Calculated properties

Compound, Symmetry, System, Functional, Remark, Substitution energy [eV]
Ir₃MnLa₂, R3̄m, "Ag replacing Ir (AgIr), 1 of 12 replaced", MACE-MPA-0 (machine-learned potential), -, 1.29
scandium(III) telluride, P1̄, "Bi replacing Te (BiTe) (4-fold site), 1 of 18 replaced", PBEsol, -, 1.80
strontium orthovanadate, R3̄m, "Pb replacing Sr (Pb_Sr) (10-fold site), 1 of 6 replaced", HSE06, -, 4.60
BeTe, R-3m, "Se substituting for Te, 1 in 26", r²SCAN+D4+SOC, doubtful: it includes the strain energy of another functional's geometry, -0.85